Calculations on AlN (space group F-43m) (in tension along [111], other stresses relaxed) with r²SCAN yield a bond distance r_Al–N (bond with the largest elongation, ε$_{tensile}$ = 12.5%) of 2.124 Å, a bond distance r_Al–N (bond with the largest elongation, ε$_{tensile}$ = 15%) of 2.213 Å, a bond distance r_Al–N (bond with the largest elongation, ε$_{tensile}$ = 16.2%) of 2.263 Å and a bond distance r_Al–N (bond with the largest elongation, ε$_{tensile}$ = 17.5%) of 2.319 Å.